DFT results

slab model of the orthorhombic Pca21 HfO2 (011) surface (free-standing, 8 cation layers), P ∥ c, 1 × (O → 2 F) per face, 37 Å² cell by one-shot HSE06 on r²SCAN+rVV10 orbitals and geometries (remark: not checked against measurements; it may have no barrier to the lower form; only metastable; the k-mesh can miss a band edge) => ionization energy at the positive polar face 7.91 eV, ionization energy of the negative polar surface 9.23 eV, χ (P⁺ surface) 2.80 eV, depth of the conduction band minimum below the vacuum level of the negative polar face 4.12 eV, theoretical band gap E_g (counting any surface states) 5.11 eV
unsupported 5-cation-layer Hf0.5Zr0.5O2 (-111) slab cleaved from the monoclinic P21/c phase, alternating Hf/Zr layers, coverage of 1 H2O per 44 Å² surface cell on each side by r²SCAN+rVV10 (remark: not checked against measurements; sensitive to the arrangement of H; the k-mesh can miss a band edge) => ionisation energy on the higher-vacuum-level side 6.99 eV, ionisation energy on the lower-vacuum-level side 6.43 eV, electron affinity referenced to the higher of the slab's two vacuum levels 2.66 eV, electron affinity of the surface with the lower vacuum level 2.09 eV, theoretical band gap E_g (counting any surface states) 4.33 eV
a free-standing (001) film of 6 cation layers cut from brookite (Pbca) TiO2, indexed on a 9.2 × 5.4 × 5.1 Å cell, bare by r²SCAN+rVV10 (remark: not checked against measurements; the k-mesh can miss a band edge) => VBM depth below the mean vacuum level of the two faces 7.53 eV, E_vac − E_CBM averaged over both faces 4.73 eV, theoretical band gap E_g (counting any surface states) 2.80 eV
unsupported (111) nanosheet of 5 cation layers taken from the cubic P-43m polymorph of ZrO2, at -1.5% biaxial strain, bare, held to its symmetry by r²SCAN+rVV10 (remark: the same calculation in HSE06 missed its lab check; keeps its phase only while its symmetry is held; the k-mesh can miss a band edge) => IE from the bulk valence band edge (P⁺ face) 7.68 eV, ionization energy from the bulk VBM at the negative polar surface 7.76 eV
(10-10)-cut slab of B4 (wurtzite, P63mc) AlN with 2 cationic layers and vacuum on both sides, clean surface by one-shot HSE06 on r²SCAN+rVV10 orbitals and geometries (remark: this method missed its lab check; it may have no barrier to the lower form; only metastable; the k-mesh can miss a band edge) => ionisation energy I from bulk E_v (mean of top and bottom faces) 6.78 eV